Q: What does r²SCAN+rVV10 give for layered hexagonal (held flat) AlN with Zn on 6.25% of the cation sites and W on 2.08% of the cation sites (stress-free, one quasi-random Al44Zn3WN48 cell)?
A: The mean Bader charge of Al is 2.53 e, the mean Bader charge of Zn is 1.16 e, the mean Bader charge of W is 2.57 e and the mean Bader charge of N is -2.44 e.